First-principles data

A (110)-oriented film of TiTa2Ru4Al (~9 Å thick, outermost Al replaced by Ag) was studied in SOGGA, where its density of states within about 0.2 eV of the Fermi level equals 0.649 states/eV per atom.
the (101) RhCu4Al5 surface (#83) (10.9 Å thick film) was studied in r2SCAN+rVV10, where its density of states within about 0.2 eV of the Fermi level equals 0.303 states/eV per atom.
CaNiPN (#129) was studied in PET-OMat-S (machine-learned potential), where its lowest optical phonon at the zone centre (negative if imaginary) equals 152.7 cm⁻¹.
the (001) NiBi2O6 surface (#136) (9.8 Å thick film) was studied in DFT (LDA), where its magnetic moment equals 0.05 μB per atom.